DFT results

r²SCAN gives tetragonal HfNiSi2(102) surface (P4/nmm) (NM calculation) a work function of 4.47 eV.

r²SCAN gives orthorhombic Sc6Rh2Al(010) surface (Immm) a work function of 2.87 eV.

r²SCAN predicts that cubic ScHfOs2(211) surface (Fm-3m) has a work function of 3.79 eV.

r²SCAN gives the (01-11) surface of delta-Ni2Al3 (P-3m1) (no spin) a work function of 4.42 eV.